Sc3MgIn2 (P4/mmm) / HSE06 / softest optical mode frequency at q = 0 (negative if unstable) 79.53 cm⁻¹
FLiO3Se (C2/m) / r2SCAN+D3(BJ) / softest optical mode frequency at q = 0 (negative if unstable) 26.92 cm⁻¹
CsLaIn2I6 (R3), +1.6% biaxial strain in the (0001) plane / PBEsol / softest optical mode frequency at q = 0 (negative if unstable) 21.16 cm⁻¹ / relative permittivity ε_r (electronic contribution, averaged over directions) 4.628 / static refractive index n(0) averaged over directions 2.151
AuPtVW (Pmmm), same cell size and shape as VWRhPt / PET-OMat-S (machine-learned potential) / softest optical mode frequency at q = 0 (negative if unstable) 92.20 cm⁻¹
BiGaSe3 (R3m) / PET-OMAD-S+D3(BJ) (machine-learned potential) / softest optical mode frequency at q = 0 (negative if unstable) 50.38 cm⁻¹
S2Sc3 (R-3m), [11-20]–[0001] shear strain: +2.25% / PBEsol / softest optical mode frequency at q = 0 (negative if unstable) 127.9 cm⁻¹
Ag2Ga2STe3 (C2), at 3 gigapascals / HSE06 / softest optical mode frequency at q = 0 (negative if unstable) 24.10 cm⁻¹
Fe2Ir3RhTa2 (Fmmm) / r2SCAN / softest optical mode frequency at q = 0 (negative if unstable) 71.15 cm⁻¹
GaIn3P2Sb2 (R3m), (0001) biaxial strain, ε = +1.2% / r2SCAN / softest optical mode frequency at q = 0 (negative if unstable) 32.53 cm⁻¹
As2Ba2CuNi (P-6m2) / PBEsol / softest optical mode frequency at q = 0 (negative if unstable) 67.74 cm⁻¹
cubic CaSiO3 perovskite (Pm-3m), +1.5% biaxial strain in the (110) plane / PBEsol / softest optical mode frequency at q = 0 (negative if unstable) 186.7 cm⁻¹ / relative permittivity ε_r (electronic contribution, averaged over directions) 3.865 / static refractive index n(0) averaged over directions 1.966; vs experimental value: unstrained CaSiO3 (wollastonite, P-1): refractive index 1.61 (at 589 nm, anisotropic crystal)
C3Si2Ti (P3m1), (10-10) biaxial strain, ε = -0.5% / r2SCAN / softest optical mode frequency at q = 0 (negative if unstable) 140.9 cm⁻¹ / Tr(κ_L)/3 at 300 K 138.0 W/m·K / in-plane (⊥ c) lattice thermal conductivity at 300 K 174.0 W/m·K / c-axis phonon thermal conductivity κ_ph at T = 300 K 65.91 W/m·K / orientation-averaged phonon thermal conductivity at 300 K for isotopically pure material 158.0 W/m·K
ilmenite-type MgGeO3 (R-3) / PBEsol / softest optical mode frequency at q = 0 (negative if unstable) 197.3 cm⁻¹ / Tr(κ_L)/3 at 300 K 15.40 W/m·K / in-plane (⊥ c) lattice thermal conductivity at 300 K 16.56 W/m·K / c-axis phonon thermal conductivity κ_ph at T = 300 K 13.10 W/m·K / orientation-averaged phonon thermal conductivity at 300 K for isotopically pure material 15.79 W/m·K
V2Cu (P21/m) / r2SCAN / softest optical mode frequency at q = 0 (negative if unstable) 97.65 cm⁻¹
AuCNb2 (R-3m), (10-10) biaxial strain, ε = +1.5% / PBEsol / softest optical mode frequency at q = 0 (negative if unstable) 72.42 cm⁻¹
AlIn2N6Sc3 (P-3m1) / r2SCAN / softest optical mode frequency at q = 0 (negative if unstable) 77.99 cm⁻¹ / Tr(κ_L)/3 at 300 K 7.896 W/m·K / in-plane (⊥ c) lattice thermal conductivity at 300 K 8.841 W/m·K / c-axis phonon thermal conductivity κ_ph at T = 300 K 6.007 W/m·K / orientation-averaged phonon thermal conductivity at 300 K for isotopically pure material 7.902 W/m·K
AgHg2Ga (R3m) / HSE06 / softest optical mode frequency at q = 0 (negative if unstable) 34.58 cm⁻¹
Sn7GeAs8Se8 (P2) / r2SCAN+D3(BJ) / softest optical mode frequency at q = 0 (negative if unstable) 20.43 cm⁻¹
W2Ru5Cu (Amm2) / PET-OMAD-S (machine-learned potential) / softest optical mode frequency at q = 0 (negative if unstable) 88.60 cm⁻¹
BaO8Ta2Ti (P-3m1) / PET-OMAD-S (machine-learned potential) / softest optical mode frequency at q = 0 (negative if unstable) -41.64 cm⁻¹
AlGa5N2Sb4 (P3m1) / PBEsol / softest optical mode frequency at q = 0 (negative if unstable) -33.21 cm⁻¹
CdFO2Sb (P21/m) / rVV10 / softest optical mode frequency at q = 0 (negative if unstable) -35.75 cm⁻¹
MoIrAl (Imma) / MACE-MPA-0 (machine-learned potential) / softest optical mode frequency at q = 0 (negative if unstable) -40.13 cm⁻¹
MgNOY (Pmc21) / PBEsol / softest optical mode frequency at q = 0 (negative if unstable) 106.5 cm⁻¹ / relative permittivity ε_r (electronic contribution, averaged over directions) 5.059 / static refractive index n(0) averaged over directions 2.249
TiPt5 (Cmmm) / PBEsol / softest optical mode frequency at q = 0 (negative if unstable) 96.81 cm⁻¹
cubic spinel cadmium indate, +2.4% biaxial strain parallel to (111), zero out-of-plane strain / HSE06 / softest optical mode frequency at q = 0 (negative if unstable) 90.99 cm⁻¹
AgBaCaCd (Amm2) / PET-OMAD-S (machine-learned potential) / softest optical mode frequency at q = 0 (negative if unstable) 67.65 cm⁻¹
PbMn2O6 (P-31m) / PBEsol (remark: not the ground state) / softest optical mode frequency at q = 0 (negative if unstable) 116.0 cm⁻¹
CeIrSi3 (I4mm), same cell size and shape as LuIrSi3 / r2SCAN / softest optical mode frequency at q = 0 (negative if unstable) 112.4 cm⁻¹
Pb2SeTe (P4/nmm), +2.4% biaxial strain parallel to (001), zero out-of-plane strain / r2SCAN / softest optical mode frequency at q = 0 (negative if unstable) -63.00 cm⁻¹
Na2SiSrTe4 (I222), same cell size and shape as SrAg2SiTe4 / PET-OMat-S (machine-learned potential) / softest optical mode frequency at q = 0 (negative if unstable) 31.15 cm⁻¹
Mg3O8Sn2Zn (P-3m1) / PET-OMat-S+D3(BJ) (machine-learned potential) / softest optical mode frequency at q = 0 (negative if unstable) -39.50 cm⁻¹